Calculated properties

We ran RPBE on Ru at the Σ13 (510)[001] symmetric tilt grain boundary in bcc Mo (A = 0.76 nm² per solute) (remark: the same calculation in r2SCAN missed its lab check) and found that its ΔE_seg for the most stable segregation site, bulk Mo substitutional reference (negative = attractive) is -0.81 eV.